Simulation summary

compound & symmetry & theory & remark & result \\
\hline
C$_{13}$H$_{8}$CuN$_{4}$O$_{6}$ & P$\bar{1}$ & r2SCAN+rVV10 & - & number of 2p electrons per nitrogen atom in filled states 3.3; band center ε_2p − E$_{VBM}$ of occupied N states -5.05 eV; number of 1s electrons per hydrogen atom in filled states 0.6; band center ε_1s − E$_{VBM}$ of occupied H states -6.77 eV \\
AcAl(PO$_{4}$)$_{2}$ & C2/m & r2SCAN shifted to the HSE06 gap & - & E$_{onset}$ (direct absorption, α = 1/μm) 7.80 eV; calculated optical absorption onset relative to E$_{g}$ 0.89 eV; E$_{onset}$ (direct absorption, α = 10/μm) 8.56 eV; direct-transition absorption coefficient α(589 nm) 0.00 per μm; ideal solar cell efficiency η (thickness L = 0.5 μm, direct absorption) 0.0 % \\
Ba$_{2}$NpTaO$_{6}$ & C2/m & r2SCAN+U & - & number of 5p electrons per barium atom in filled states 5.9; band center ε_5p − E$_{VBM}$ of occupied Ba states -13.79 eV; number of 6d electrons per neptunium atom in filled states 1.3; band center ε_6d − E$_{VBM}$ of occupied Np states -5.26 eV; number of 5f electrons per neptunium atom in filled states 4.2; band center ε_5f − E$_{VBM}$ of occupied Np states -0.47 eV \\
Li3Y2MnS6 & P-1 & r²SCAN & - & net magnetization 0.33 μB/atom \\
La$_{3}$Mg$_{7}$Pd$_{4}$ & C2/m & r²SCAN & - & ratio of absorption cross-section to particle volume for a small sphere suspended in water at wavelengths of 400 to 700 nm 26 μm²/μm³; ratio of absorption cross-section to particle volume for a small sphere suspended in water at wavelengths of 700 to 1350 nm 4.6 μm²/μm³ \\
Sc$_{2}$ZnSb & Amm2 & r²SCAN & - & EFG V$_{zz}$ (Zn) 2.25 ×10²¹ V/m²; asymmetry parameter of the electric field gradient at Zn 0.99; size of the Zn NMR quadrupolar coupling C$_{Q}$ 6.65 MHz; highest pure quadrupole resonance frequency of zinc 1.76 MHz; EFG V$_{zz}$ (Sb) -7.63 ×10²¹ V/m²; asymmetry parameter of the electric field gradient at Sb 0.71 \\
Cs5CuPoO2 & P4/mmm & r2SCAN+rVV10 & - & mean Cs Bader volume 38.8 Å3; mean Cu Bader volume 26.1 Å3; mean Po Bader volume 64.3 Å3; mean O Bader volume 17.3 Å3 \\
LiRuF6 & R-3 & r²SCAN & - & average electron effective mass 19.00 m0 \\
Sc2IrO6 & P42/mnm & r²SCAN & - & hole effective mass in the ab plane 1.2 m0; c-axis hole mass m$_{h}$,c 2.9 m0 \\
Fe$_{3}$Ni$_{4}$ & I4/mmm & r²SCAN & - & absorptive part of the interband relative permittivity at 0.5 eV 24; absorptive part of the interband relative permittivity at 0.75 eV 26; absorptive part of the interband relative permittivity at 1 eV 30; absorptive part of the interband relative permittivity at 1.25 eV 35; absorptive part of the interband relative permittivity at 1.5 eV 28; absorptive part of the interband relative permittivity at 2 eV 25 \\
Ag$_{4}$ZnPd$_{3}$O$_{8}$ & C2/m & r²SCAN & metallic, and in good metals electrons carry most of the heat & longitudinal wave speed c$_{L}$ 4.72 km s⁻¹; sound velocity v$_{T}$ (shear mode) 1.83 km s⁻¹; average sound speed v$_{avg}$ 2.07 km s⁻¹; T$_{Debye}$ 262 K; minimum lattice thermal conductivity 0.84 W/(m·K) \\
AgCuO$_{2}$ & P2$_{1}$/c & r²SCAN & - & Cu–O nearest-neighbor distance 1.85 Å; Ag–O nearest-neighbor distance 2.15 Å \\
KMnBrCl$_{2}$ & P4/mmm & r2SCAN+U+rVV10 & - & mean K Bader volume 23.3 Å3; mean Mn Bader volume 11.2 Å3; mean Br Bader volume 36.6 Å3; mean Cl Bader volume 31.2 Å3 \\
NaReO4 & I41/a & r²SCAN & - & hole effective mass in the ab plane 3.9 m0; c-axis hole mass m$_{h}$,c 6.7 m0 \\
La$_{4}$Al$_{6}$O$_{15}$ & C2/c & r²SCAN & - & mean La Bader volume 19.1 Å3; mean Al Bader volume 3.5 Å3; mean O Bader volume 16.0 Å3 \\
MnAu$_{3}$ & Pmmn & r²SCAN & - & Fermi-level density of states 0.36 per eV per atom \\
Zr3CBiN & P-3m1 & r²SCAN & - & plasma energy ħω_p 4.77 eV; RMS Fermi velocity 5.77 ×10⁵ m/s; λ × ρ$_{0}$ 13.5 ×10⁻¹⁶ Ω m²; smallest principal plasma frequency 3.24 eV; maximum plasma frequency 5.38 eV; ρλ along the most favorable axis 10.8 ×10⁻¹⁶ Ω m² \\
Au$_{5}$Al$_{2}$ & C2/c & r²SCAN & - & ratio of absorption cross-section to particle volume for a small sphere suspended in water at wavelengths of 400 to 700 nm 18 μm²/μm³; ratio of absorption cross-section to particle volume for a small sphere suspended in water at wavelengths of 700 to 1350 nm 2.6 μm²/μm³ \\
Y$_{6}$Ag$_{5}$Sn & Immm & r²SCAN & metallic, and in good metals electrons carry most of the heat & ratio of bulk to shear moduli (K/G) 2.51; longitudinal wave speed c$_{L}$ 4.00 km s⁻¹; sound velocity v$_{T}$ (shear mode) 2.04 km s⁻¹; average sound speed v$_{avg}$ 2.29 km s⁻¹; T$_{Debye}$ 235 K; minimum lattice thermal conductivity 0.54 W/(m·K) \\
Zr5HgIn4 & P4/mmm & r²SCAN & - & number of 4d electrons per zirconium atom in filled states 3.2; centre of gravity of the occupied Zr 4d states with respect to the Fermi energy -1.57 eV; number of 5d electrons per mercury atom in filled states 9.8; centre of gravity of the occupied Hg 5d states with respect to the Fermi energy -7.78 eV; number of 5s electrons per indium atom in filled states 1.1; centre of gravity of the occupied In 5s states with respect to the Fermi energy -6.18 eV \\
Ba4PdPtBr2 & P2/m & r2SCAN+rVV10 & - & total DOS at the Fermi energy calculated with SOC 0.65 per eV per atom \\
V$_{5}$WMo$_{4}$ & P4/mmm & r²SCAN & - & Fermi-level density of states 0.65 per eV per atom \\
Cs$_{2}$CdSnTe$_{4}$ & I$\bar{4}$2m & r2SCAN+rVV10 shifted to the HSE06 gap & - & n$_{∞}$ 2.52; ion-clamped dielectric constant 6.36; refractive index at a wavelength of 589 nm 2.89; double refraction at long wavelengths 0.259; birefringence at 589 nm 0.337; E$_{onset}$ (direct absorption, α = 1/μm) 2.33 eV \\
SrV(PO$_{4}$)$_{2}$ & P$\bar{1}$ & HSE06 & - & calculated bandgap energy 3.23 eV \\